DFT results

We ran r2SCAN+D3(BJ) on a S-for-N substitution (next to 1 Ta and 5 Zr) in Zr5TaN6 [Pm] (sublattice concentration 1/12) and found that its density of electronic states g(E) within roughly 0.4 eV on either side of the Fermi level is 0.335 states/eV per atom. We ran DFT (PBEsol) on a neutral Hf-on-Zr antisite in HfZrGe2As2 [P4mm] (24-atom cell) and found that its density of electronic states g(E) within roughly 0.4 eV on either side of the Fermi level is 0.333 states/eV per atom.